Q: What does ωB97M-V/SMD//B3LYP-D4 give for the aqueous cleavage of the Si-O bond of Si(OSiH3)2(CH3)-OSiH3 (a cluster model of a low-k organosilicate) by HO2⁻ (keeping its O-O bond) (3 further explicit waters, etchant at 1 mol/L, associative path) (remark: this method missed its lab check; the change with temperature is unreliable)?
A: The ΔG‡ at 80 °C (maximum rise in G from the reactants or any prior minimum) is 68.7 kJ/mol and the log10 of the Eyring rate constant per bond (s⁻¹) at 80 °C and 1 M etchant is 2.7.

Q: What does ωB97M-V/SMD//B3LYP-D4 give for the aqueous cleavage of the Si-C bond of Si(OH)3-CH2SiH3 (a cluster model of SiC or SiCO) by F⁻ (no further explicit waters, etchant at 1 mol/L, associative path) (remark: this method missed its lab check; the change with temperature is unreliable; B3LYP-D4 and ωB97M-V disagree, so the saddle may be misplaced; with so few waters the separated reactants lie too high, so the etchant seems too reactive)?
A: The ΔG‡ at 80 °C (maximum rise in G from the reactants or any prior minimum) is 86.2 kJ/mol and the log10 of the Eyring rate constant per bond (s⁻¹) at 80 °C and 1 M etchant is 0.1.

Q: What does ωB97M-V/SMD//B3LYP-D4 give for the aqueous cleavage of the P-O bond of [PH(O)(OH)-OPH(O)2]⁻ by water (3 further explicit waters, in pure water, direct path with no adduct) (remark: this method missed its lab check; the change with temperature is unreliable)?
A: The ΔG‡ at 80 °C (maximum rise in G from the reactants or any prior minimum) is 98.7 kJ/mol, the log10 of the Eyring rate constant per bond (s⁻¹) in pure water at 80 °C is -1.7, the ΔG‡ at 160 °C (maximum rise in G from the reactants or any prior minimum) is 111.3 kJ/mol and the log10 of the Eyring rate constant per bond (s⁻¹) in pure water at 160 °C is -0.5.

Task: estimate the ωB97M-V/SMD//B3LYP-D4 result for the reaction of the OH⁻ ion with SiH₂(GeH₃)-H (a cluster model of SiGe) in water that breaks the Si-H bond (3 further explicit waters, etchant at 1 mol/L, associative path) (remark: this method missed its lab check; the change with temperature is unreliable).
Answer: ΔG‡ at 80 °C (maximum rise in G from the reactants or any prior minimum) 77.7 kJ/mol and log10 of the Eyring rate constant per bond (s⁻¹) at 80 °C and 1 M etchant 1.4

Task: estimate the ωB97M-V/SMD//B3LYP-D4 result for the aqueous cleavage of the Si-O bond of Si(OH)3-OGe(OH)3 (a cluster model of SiGe's oxide) by water (helped by H3PO4) (3 further explicit waters, etchant at 1 mol/L, associative path) (remark: this method missed its lab check; the change with temperature is unreliable).
Answer: ΔG‡ at 80 °C (maximum rise in G from the reactants or any prior minimum) 88.3 kJ/mol, log10 of the Eyring rate constant per bond (s⁻¹) at 80 °C and 1 M etchant -0.2, ΔG‡ at 160 °C (maximum rise in G from the reactants or any prior minimum) 108.0 kJ/mol and log10 of the Eyring rate constant per bond (s⁻¹) at 160 °C and 1 M etchant -0.1

Task: estimate the ωB97M-V/SMD//B3LYP-D4 result for the aqueous cleavage of the Si-O bond of SiF3-OB(OH)3⁻ (a cluster model of borosilicate glass) by F⁻ (3 further explicit waters, etchant at 1 mol/L, associative path) (remark: this method missed its lab check; the change with temperature is unreliable; continuum solvation is poor at so high a charge).
Answer: ΔG‡ at 80 °C (maximum rise in G from the reactants or any prior minimum) 61.4 kJ/mol and log10 of the Eyring rate constant per bond (s⁻¹) at 80 °C and 1 M etchant 3.8

Task: estimate the ωB97M-V/SMD//B3LYP-D4 result for the breaking of the Hf-O bond by HF(aq) in hafnium silicate modeled as the cluster Hf(OH)₃-OSi(OH)₃ (3 further explicit waters, etchant at 1 mol/L, a path on which the metal first binds the new group) (remark: this method missed its lab check; the change with temperature is unreliable; the metal has fewer neighbors than in many solids, so may react far more easily than its film; the metal may hold too few waters; ωB97M-V's barriers on metals are below measured ones; forms with a further bridge, which can be much lower, were left out).
Answer: ΔG‡ at 80 °C (maximum rise in G from the reactants or any prior minimum) 65.1 kJ/mol and log10 of the Eyring rate constant per bond (s⁻¹) at 80 °C and 1 M etchant 3.2

Task: estimate the ωB97M-V/SMD//B3LYP-D4 result for the aqueous Ge(SiH₃)₃-SiH₃ + F⁻ reaction (Ge–Si cleavage, SiGe cluster model) (3 further explicit waters, etchant at 1 mol/L, direct path with no adduct) (remark: this method missed its lab check; the change with temperature is unreliable; ωB97M-V's barriers for Ge and SiGe are far above those from measured etch rates).
Answer: ΔG‡ at 80 °C (maximum rise in G from the reactants or any prior minimum) 192.4 kJ/mol and log10 of the Eyring rate constant per bond (s⁻¹) at 80 °C and 1 M etchant -15.6

Q: What does ωB97M-V/SMD//B3LYP-D4 give for aqueous-phase Ge–Si bond scission in the SiGe cluster model GeH₂(SiH₃)-SiH₃ by HF in the presence of acetic acid (3 further explicit waters, etchant at 1 mol/L, its parts already together, direct path with no adduct) (remark: this method missed its lab check; the change with temperature is unreliable; ωB97M-V's barriers for Ge and SiGe are far above those from measured etch rates)?
A: The ΔG‡ at 80 °C (maximum rise in G from the reactants or any prior minimum) is 176.2 kJ/mol and the log10 of the Eyring rate constant per bond (s⁻¹) at 80 °C and 1 M preassociated etchant is -13.2.

Task: estimate the ωB97M-V/SMD//B3LYP-D4 result for the Si(NH₂)₂F-NHSiH₃ + H₃O⁺ acid hydrolysis reaction in water (Si–N cleavage, silicon nitride cluster model) (2 further explicit waters, etchant at 1 mol/L, associative path) (remark: this method missed its lab check; the change with temperature is unreliable; probably overstates the barrier, as another protonated group would leave first; another path, with a much lower barrier, may be taken instead; ωB97M-V's Si-N barriers are far below those from measured etch rates).
Answer: ΔG‡ at 80 °C (maximum rise in G from the reactants or any prior minimum) 47.5 kJ/mol, log10 of the Eyring rate constant per bond (s⁻¹) at 80 °C and 1 M etchant 5.8, ΔG‡ at 160 °C (maximum rise in G from the reactants or any prior minimum) 51.1 kJ/mol and log10 of the Eyring rate constant per bond (s⁻¹) at 160 °C and 1 M etchant 6.8

Task: estimate the ωB97M-V/SMD//B3LYP-D4 result for the aqueous cleavage of the In-O bond of [In(OH)3-OSi(OH)3]⁻ (a cluster model of a silicate of In) by HF with H3O⁺ (3 further explicit waters, etchant at 1 mol/L, its parts already together, a path on which the metal first binds the new group) (remark: this method missed its lab check; the change with temperature is unreliable; the metal has fewer neighbors than in many solids, so may react far more easily than its film; the metal may hold too few waters; ωB97M-V's barriers on metals are below measured ones; forms with a further bridge, which can be much lower, were left out).
Answer: ΔG‡ at 80 °C (maximum rise in G from the reactants or any prior minimum) 37.2 kJ/mol and log10 of the Eyring rate constant per bond (s⁻¹) at 80 °C and 1 M preassociated etchant 7.4

Q: What does ωB97M-V/SMD//B3LYP-D4 give for the aqueous cleavage of the Si-O bond of Si(OH)3-OSi(OH)F2 (a cluster model of SiO2) by HF (3 further explicit waters, etchant at 1 mol/L, associative path) (remark: this method missed its lab check; the change with temperature is unreliable)?
A: The ΔG‡ at 80 °C (maximum rise in G from the reactants or any prior minimum) is 48.5 kJ/mol and the log10 of the Eyring rate constant per bond (s⁻¹) at 80 °C and 1 M etchant is 5.7.

Q: What does ωB97M-V/SMD//B3LYP-D4 give for the aqueous cleavage of the Si-H bond of Si(OSiH3)3-H (a cluster model of silicon's native oxide) by HF with HCl (3 further explicit waters, etchant at 1 mol/L, its parts already together, associative path) (remark: this method missed its lab check; the change with temperature is unreliable)?
A: The ΔG‡ at 80 °C (maximum rise in G from the reactants or any prior minimum) is 95.4 kJ/mol and the log10 of the Eyring rate constant per bond (s⁻¹) at 80 °C and 1 M preassociated etchant is -1.2.

Task: estimate the ωB97M-V/SMD//B3LYP-D4 result for the aqueous cleavage of the Si-O bond of SiF3-OSi(OH)3 (a cluster model of SiO2) by water (helped by NH4⁺) (3 further explicit waters, etchant at 1 mol/L, associative path) (remark: this method missed its lab check; the change with temperature is unreliable).
Answer: ΔG‡ at 80 °C (maximum rise in G from the reactants or any prior minimum) 52.0 kJ/mol and log10 of the Eyring rate constant per bond (s⁻¹) at 80 °C and 1 M etchant 5.2

Task: estimate the ωB97M-V/SMD//B3LYP-D4 result for the aqueous cleavage of the Si-Si bond of Si(OH)2F-SiH3 (a cluster model of silicon) by HF2⁻ (3 further explicit waters, etchant at 1 mol/L, associative path) (remark: this method missed its lab check; the change with temperature is unreliable).
Answer: ΔG‡ at 80 °C (maximum rise in G from the reactants or any prior minimum) 72.5 kJ/mol and log10 of the Eyring rate constant per bond (s⁻¹) at 80 °C and 1 M etchant 2.1

Task: estimate the ωB97M-V/SMD//B3LYP-D4 result for the aqueous cleavage of the Si-O bond of Si(OSi(OH)3)F2-OSi(OH)3 (a cluster model of SiO2) by H3PO4 (3 further explicit waters, etchant at 1 mol/L, associative path) (remark: this method missed its lab check; the change with temperature is unreliable).
Answer: ΔG‡ at 80 °C (maximum rise in G from the reactants or any prior minimum) 64.1 kJ/mol, log10 of the Eyring rate constant per bond (s⁻¹) at 80 °C and 1 M etchant 3.4, ΔG‡ at 160 °C (maximum rise in G from the reactants or any prior minimum) 82.6 kJ/mol and log10 of the Eyring rate constant per bond (s⁻¹) at 160 °C and 1 M etchant 3.0

Q: What does ωB97M-V/SMD//B3LYP-D4 give for the aqueous cleavage of the Si-C bond of SiF3-CH3 (a cluster model of a low-k organosilicate) by F⁻ (no further explicit waters, etchant at 1 mol/L, associative path) (remark: this method missed its lab check; the change with temperature is unreliable; rough, as its top isn't a saddle; B3LYP-D4 and ωB97M-V disagree, so the saddle may be misplaced; with so few waters the separated reactants lie too high, so the etchant seems too reactive)?
A: The ΔG‡ at 80 °C (maximum rise in G from the reactants or any prior minimum) is 244.1 kJ/mol and the log10 of the Eyring rate constant per bond (s⁻¹) at 80 °C and 1 M etchant is -23.2.

Q: What does ωB97M-V/SMD//B3LYP-D4 give for the aqueous cleavage of the Si-O bond of Si(OH)2-O in the ring Si(OH)2O(SiH2O)2 (a cluster model of strained SiO2) by acid hydrolysis with H3O⁺ (3 further explicit waters, etchant at 1 mol/L, associative path) (remark: this method missed its lab check; the change with temperature is unreliable; probably too high, as the hydronium must stay beside the bond)?
A: The ΔG‡ at 80 °C (maximum rise in G from the reactants or any prior minimum) is 104.8 kJ/mol, the log10 of the Eyring rate constant per bond (s⁻¹) at 80 °C and 1 M etchant is -2.6, the ΔG‡ at 160 °C (maximum rise in G from the reactants or any prior minimum) is 120.7 kJ/mol and the log10 of the Eyring rate constant per bond (s⁻¹) at 160 °C and 1 M etchant is -1.6.

Q: What does ωB97M-V/SMD//B3LYP-D4 give for the aqueous cleavage of the Si-C bond of Si(OH)3-CH2SiH3 (a cluster model of SiC or SiCO) by HF with H3O⁺ (3 further explicit waters, etchant at 1 mol/L, its parts already together, dissociative path) (remark: this method missed its lab check; the change with temperature is unreliable)?
A: The ΔG‡ at 80 °C (maximum rise in G from the reactants or any prior minimum) is 160.6 kJ/mol and the log10 of the Eyring rate constant per bond (s⁻¹) at 80 °C and 1 M preassociated etchant is -10.9.

Q: What does ωB97M-V/SMD//B3LYP-D4 give for Si–N bond cleavage in Si(CH₃)₃-NHSiH₃ (a cluster model of SiCN) by HF in aqueous solution (3 further explicit waters, etchant at 1 mol/L, associative path) (remark: this method missed its lab check; the change with temperature is unreliable; ωB97M-V's Si-N barriers are far below those from measured etch rates)?
A: The ΔG‡ at 80 °C (maximum rise in G from the reactants or any prior minimum) is 50.2 kJ/mol and the log10 of the Eyring rate constant per bond (s⁻¹) at 80 °C and 1 M etchant is 5.4.

Task: estimate the ωB97M-V/SMD//B3LYP-D4 result for the OH⁻ pathway for Si–N cleavage of the SiO_xN_y model cluster Si(NHSiH₃)(OSiH₃)(OH)-NHSiH₃ in water (3 further explicit waters, etchant at 1 mol/L, associative path) (remark: this method missed its lab check; the change with temperature is unreliable; ωB97M-V's Si-N barriers are far below those from measured etch rates).
Answer: ΔG‡ at 80 °C (maximum rise in G from the reactants or any prior minimum) 50.6 kJ/mol and log10 of the Eyring rate constant per bond (s⁻¹) at 80 °C and 1 M etchant 5.4

Task: estimate the ωB97M-V/SMD//B3LYP-D4 result for Si cluster model SiH(SiH₃)₂-H undergoing Si-H oxidation by H₂O₂ in water (3 further explicit waters, etchant at 1 mol/L, multistep oxidation) (remark: this method missed its lab check; the change with temperature is unreliable).
Answer: ΔG‡ at 80 °C (maximum rise in G from the reactants or any prior minimum) 155.1 kJ/mol and log10 of the Eyring rate constant per bond (s⁻¹) at 80 °C and 1 M etchant -10.1

Task: estimate the ωB97M-V/SMD//B3LYP-D4 result for the aqueous cleavage of the Si-O bond of Si(OH)3-OGe(OH)3 (a cluster model of SiGe's oxide) by HF with H3O⁺ (3 further explicit waters, etchant at 1 mol/L, its parts already together, associative path) (remark: this method missed its lab check; the change with temperature is unreliable).
Answer: ΔG‡ at 80 °C (maximum rise in G from the reactants or any prior minimum) 70.0 kJ/mol and log10 of the Eyring rate constant per bond (s⁻¹) at 80 °C and 1 M preassociated etchant 2.5

Task: estimate the ωB97M-V/SMD//B3LYP-D4 result for silicon–chlorine bond scission in Si(OH)₃-Cl on reaction with OH⁻ under aqueous conditions (3 further explicit waters, etchant at 1 mol/L, direct path with no adduct) (remark: this method missed its lab check; the change with temperature is unreliable).
Answer: ΔG‡ at 80 °C (maximum rise in G from the reactants or any prior minimum) 35.5 kJ/mol and log10 of the Eyring rate constant per bond (s⁻¹) at 80 °C and 1 M etchant 7.6